First-principles data

RPBE gives Co2GaAl in P4/mmm ((110) biaxial strain, ε = +1%) a cell volume per atom of 12.2 Å³/atom.

LDA predicts that LuBiTi2O6 in P4/mmm (at 4 gigapascals) has a lattice parameter a of 3.794 angstrom, a c lattice constant of 7.768 angstrom, a D_calc of 8.551 g/cc, an average nearest-neighbour interatomic distance of 2.046 angstrom, a minimum first-shell coordination distance d_min of O of 1.874 angstrom and a maximum first-shell bond length around oxygen of 2.010 angstrom.